| compound | symmetry | functional | remark | mixing energy relative to Al2SiO5 and Ga2SiO5 in the Cmcm structure [meV atom⁻¹] |
|---|---|---|---|---|
| AlGaSiO5 | Cmc21, #36 | rev-vdW-DF2 | doubtful: it includes the strain energy of another functional's geometry | 3.242 |